Calculated properties

crystal	space group	method	result
monoclinic K2LaYO4	P2/m	SevenNet-0 (machine-learned potential)	G_VRH 36.10 GPa; isotropic Young's modulus in the Voigt–Reuss–Hill (VRH) scheme 92.86 GPa; polycrystalline Poisson's ratio ν (Hill average) 0.286; speed of sound (longitudinal, polycrystalline) 5.276 km s⁻¹; transverse sound velocity v_t of the polycrystalline aggregate 2.888 km s⁻¹; elastic Debye temperature θ_D 367.6 K
monoclinic La2Ag3Cu	Cm	PET-OMat-S (machine-learned potential)	G_VRH 14.25 GPa; isotropic Young's modulus in the Voigt–Reuss–Hill (VRH) scheme 39.53 GPa; polycrystalline Poisson's ratio ν (Hill average) 0.387; speed of sound (longitudinal, polycrystalline) 3.149 km s⁻¹; transverse sound velocity v_t of the polycrystalline aggregate 1.350 km s⁻¹; elastic Debye temperature θ_D 158.5 K
monoclinic Ba4MgZn3Al2	Cm	PET-OMat-S (machine-learned potential)	G_VRH 11.57 GPa; isotropic Young's modulus in the Voigt–Reuss–Hill (VRH) scheme 29.48 GPa; maximum zone-centre vibrational frequency of the computational cell 263.6 1/cm; mixing energy relative to Ba2Zn2Al and Ba2Mg2Al in the Immm structure 7.997 meV/atom; polycrystalline Poisson's ratio ν (Hill average) 0.275; speed of sound (longitudinal, polycrystalline) 2.937 km s⁻¹
Bi3ScSe3Te3	R3m	PET-MAD-S 1.6+D3(BJ) (machine-learned potential)	G_VRH 19.01 GPa; isotropic Young's modulus in the Voigt–Reuss–Hill (VRH) scheme 48.01 GPa; elastic constant C11 71.38 GPa; elastic constant C12 22.14 GPa; elastic constant C13 20.38 GPa; elastic constant C33 44.03 GPa
orthorhombic W3Rh5	Amm2	PBEsol	G_VRH 164.6 GPa; isotropic Young's modulus in the Voigt–Reuss–Hill (VRH) scheme 421.1 GPa; polycrystalline Poisson's ratio ν (Hill average) 0.280; speed of sound (longitudinal, polycrystalline) 5.867 km s⁻¹; transverse sound velocity v_t of the polycrystalline aggregate 3.246 km s⁻¹; elastic Debye temperature θ_D 444.9 K
trigonal ZrNiCuAl	P-3m1	PET-OMat-S (machine-learned potential)	G_VRH 61.90 GPa; isotropic Young's modulus in the Voigt–Reuss–Hill (VRH) scheme 160.7 GPa; elastic constant C11 220.8 GPa; elastic constant C12 93.69 GPa; elastic constant C13 85.69 GPa; elastic constant C33 222.1 GPa
trigonal CdHgZnTe3	P3m1	Stillinger-Weber (force field)	G_VRH 18.20 GPa; isotropic Young's modulus in the Voigt–Reuss–Hill (VRH) scheme 48.31 GPa; elastic constant C11 76.99 GPa; elastic constant C12 35.72 GPa; elastic constant C13 31.11 GPa; elastic constant C33 70.65 GPa
YScCS	R3m	PET-OMat-S (machine-learned potential)	G_VRH 77.07 GPa; isotropic Young's modulus in the Voigt–Reuss–Hill (VRH) scheme 187.3 GPa; elastic constant C11 211.9 GPa; elastic constant C12 64.30 GPa; elastic constant C13 56.76 GPa; elastic constant C33 207.7 GPa
monoclinic KTl3F4	Pm	PBEsol	G_VRH 7.35 GPa; isotropic Young's modulus in the Voigt–Reuss–Hill (VRH) scheme 19.61 GPa; polycrystalline Poisson's ratio ν (Hill average) 0.334; speed of sound (longitudinal, polycrystalline) 2.006 km s⁻¹; transverse sound velocity v_t of the polycrystalline aggregate 1.002 km s⁻¹; elastic Debye temperature θ_D 122.0 K
trigonal Ca3Ga3Ge2SbO14	P321	MACE-MPA-0 (machine-learned potential)	G_VRH 30.90 GPa; isotropic Young's modulus in the Voigt–Reuss–Hill (VRH) scheme 83.54 GPa; elastic constant C11 128.2 GPa; elastic constant C12 72.01 GPa; elastic constant C13 64.72 GPa; elastic constant C33 196.8 GPa
orthorhombic FeCoPt2Ni4	C222	EAM (force field)	G_VRH 60.43 GPa; isotropic Young's modulus in the Voigt–Reuss–Hill (VRH) scheme 164.4 GPa; maximum zone-centre vibrational frequency of the computational cell 282.4 1/cm; mixing energy relative to CoPtNi2 and FePtNi2 in the I-4m2 structure -3.370 meV/atom; polycrystalline Poisson's ratio ν (Hill average) 0.360; speed of sound (longitudinal, polycrystalline) 4.572 km s⁻¹
hexagonal LaCuO2	P63/mmc	PBEsol	G_VRH 26.67 GPa; isotropic Young's modulus in the Voigt–Reuss–Hill (VRH) scheme 74.02 GPa; elastic constant C11 163.9 GPa; elastic constant C12 71.88 GPa; elastic constant C13 79.63 GPa
In2Al3Sb5	I-4m2	PET-OMAD-S (machine-learned potential)	G_VRH 24.19 GPa; isotropic Young's modulus in the Voigt–Reuss–Hill (VRH) scheme 61.61 GPa; elastic constant C11 83.06 GPa; elastic constant C12 17.14 GPa; elastic constant C13 35.32 GPa; elastic constant C33 66.72 GPa
rhombohedral ZnHfO3	R-3	PBEsol	G_VRH 39.83 GPa; isotropic Young's modulus in the Voigt–Reuss–Hill (VRH) scheme 110.8 GPa; elastic constant C11 298.6 GPa; elastic constant C12 167.6 GPa; elastic constant C13 101.2 GPa
monoclinic ZnIn2S2Se2	C2	PBEsol	G_VRH 19.17 GPa; isotropic Young's modulus in the Voigt–Reuss–Hill (VRH) scheme 48.69 GPa; polycrystalline Poisson's ratio ν (Hill average) 0.270; speed of sound (longitudinal, polycrystalline) 3.519 km s⁻¹; transverse sound velocity v_t of the polycrystalline aggregate 1.976 km s⁻¹
monoclinic Bi4As2Se3S	Cm	PBEsol	G_VRH 20.83 GPa; isotropic Young's modulus in the Voigt–Reuss–Hill (VRH) scheme 52.97 GPa; maximum zone-centre vibrational frequency of the computational cell 264.0 1/cm; mixing energy relative to Bi2AsS2 and Bi2AsSe2 in the C2/m structure 1.590 meV/atom; polycrystalline Poisson's ratio ν (Hill average) 0.271; speed of sound (longitudinal, polycrystalline) 2.896 km s⁻¹
tetragonal RbGaF4	P4/mmm	PET-MAD-S 1.6 (machine-learned potential)	G_VRH 23.52 GPa; isotropic Young's modulus in the Voigt–Reuss–Hill (VRH) scheme 62.35 GPa; elastic constant C11 159.7 GPa; elastic constant C12 21.70 GPa; elastic constant C13 23.75 GPa; elastic constant C33 92.91 GPa
tetragonal Cs2SI4Br2	I4/mmm	PET-MAD-S 1.6 (machine-learned potential)	G_VRH 6.16 GPa; isotropic Young's modulus in the Voigt–Reuss–Hill (VRH) scheme 15.57 GPa; elastic constant C11 21.66 GPa; elastic constant C12 4.53 GPa; elastic constant C13 7.56 GPa; elastic constant C33 16.60 GPa
tetragonal MoNb3C2N2	P4/mmm	PET-OMat-S (machine-learned potential)	G_VRH 127.2 GPa; isotropic Young's modulus in the Voigt–Reuss–Hill (VRH) scheme 334.6 GPa; elastic constant C11 602.4 GPa; elastic constant C12 163.6 GPa; elastic constant C13 149.0 GPa; elastic constant C33 584.6 GPa
tetragonal Tl2TeS4	I4/m	PBEsol	G_VRH 9.90 GPa; isotropic Young's modulus in the Voigt–Reuss–Hill (VRH) scheme 24.85 GPa; elastic constant C11 38.54 GPa; elastic constant C12 -3.99 GPa; elastic constant C13 6.23 GPa; elastic constant C33 68.85 GPa
Sc2TeS2	Cc	PET-OMAD-S (machine-learned potential)	G_VRH 37.41 GPa; isotropic Young's modulus in the Voigt–Reuss–Hill (VRH) scheme 90.77 GPa; maximum zone-centre vibrational frequency of the computational cell 327.9 1/cm; mixing energy relative to Sc2S3 and Sc2Te3 in the C2/c structure 53.18 meV/atom; polycrystalline Poisson's ratio ν (Hill average) 0.213; speed of sound (longitudinal, polycrystalline) 4.971 km s⁻¹
tetragonal lithium gallium telluride	P-4m2	PBEsol	G_VRH 12.23 GPa; isotropic Young's modulus in the Voigt–Reuss–Hill (VRH) scheme 32.49 GPa; elastic constant C11 66.66 GPa; elastic constant C12 11.46 GPa; elastic constant C13 22.18 GPa
monoclinic LiCuGa2Se2S2	C2	SevenNet-0 (machine-learned potential)	G_VRH 20.93 GPa; isotropic Young's modulus in the Voigt–Reuss–Hill (VRH) scheme 54.95 GPa; maximum zone-centre vibrational frequency of the computational cell 338.0 1/cm; mixing energy relative to LiCuGa2Se4 and LiCuGa2S4 in the I-4 structure 4.936 meV/atom; polycrystalline Poisson's ratio ν (Hill average) 0.312; speed of sound (longitudinal, polycrystalline) 4.271 km s⁻¹
tetragonal silver perrhenate	I-4	MACE-MPA-0 (machine-learned potential)	G_VRH 4.49 GPa; isotropic Young's modulus in the Voigt–Reuss–Hill (VRH) scheme 11.93 GPa; elastic constant C11 19.52 GPa; elastic constant C12 5.59 GPa; elastic constant C13 9.98 GPa; elastic constant C33 15.01 GPa
cubic SrHfF6	Fm-3m	SevenNet-l3i5 (machine-learned potential)	G_VRH 17.22 GPa; isotropic Young's modulus in the Voigt–Reuss–Hill (VRH) scheme 46.25 GPa; elastic constant C11 123.4 GPa; elastic constant C12 11.92 GPa; elastic constant C44 5.62 GPa; polycrystalline Poisson's ratio ν (Hill average) 0.343
La2Zn2AsSbO2	P4mm	MACE-MPA-0 (machine-learned potential)	G_VRH 29.09 GPa; isotropic Young's modulus in the Voigt–Reuss–Hill (VRH) scheme 76.55 GPa; elastic constant C11 130.9 GPa; elastic constant C12 45.31 GPa; elastic constant C13 49.77 GPa; elastic constant C33 84.18 GPa
monoclinic Mo3Ag	P2/m	EAM (force field)	G_VRH 88.56 GPa; isotropic Young's modulus in the Voigt–Reuss–Hill (VRH) scheme 229.3 GPa; polycrystalline Poisson's ratio ν (Hill average) 0.294; speed of sound (longitudinal, polycrystalline) 5.508 km s⁻¹; transverse sound velocity v_t of the polycrystalline aggregate 2.974 km s⁻¹; elastic Debye temperature θ_D 388.9 K
orthorhombic CaMg2S3	Immm	PET-MAD-S 1.6 (machine-learned potential)	G_VRH 47.18 GPa; isotropic Young's modulus in the Voigt–Reuss–Hill (VRH) scheme 115.8 GPa; polycrystalline Poisson's ratio ν (Hill average) 0.228; speed of sound (longitudinal, polycrystalline) 7.140 km s⁻¹; transverse sound velocity v_t of the polycrystalline aggregate 4.239 km s⁻¹; elastic Debye temperature θ_D 519.4 K
orthorhombic Ag2CdSiS2Se2	Fmm2	PET-OMat-S (machine-learned potential)	G_VRH 16.70 GPa; isotropic Young's modulus in the Voigt–Reuss–Hill (VRH) scheme 45.17 GPa; polycrystalline Poisson's ratio ν (Hill average) 0.352; speed of sound (longitudinal, polycrystalline) 3.875 km s⁻¹; transverse sound velocity v_t of the polycrystalline aggregate 1.849 km s⁻¹; elastic Debye temperature θ_D 213.0 K
trigonal MoSiGe	P3212	LDA	G_VRH 139.0 GPa; isotropic Young's modulus in the Voigt–Reuss–Hill (VRH) scheme 340.1 GPa; maximum zone-centre vibrational frequency of the computational cell 361.3 1/cm; polycrystalline Poisson's ratio ν (Hill average) 0.224; speed of sound (longitudinal, polycrystalline) 7.025 km s⁻¹; transverse sound velocity v_t of the polycrystalline aggregate 4.192 km s⁻¹
hexagonal CsBeP	P63/mmc	PET-OMAD-S (machine-learned potential)	G_VRH 35.97 GPa; isotropic Young's modulus in the Voigt–Reuss–Hill (VRH) scheme 82.96 GPa; elastic constant C11 112.7 GPa; elastic constant C12 18.38 GPa; elastic constant C13 4.98 GPa; elastic constant C33 83.20 GPa
tetragonal Fe2AlSi	P4/mmm	MACE-MPA-0 (machine-learned potential)	G_VRH 129.3 GPa; isotropic Young's modulus in the Voigt–Reuss–Hill (VRH) scheme 325.7 GPa; elastic constant C11 367.4 GPa; elastic constant C12 151.5 GPa; elastic constant C13 159.6 GPa; elastic constant C33 356.1 GPa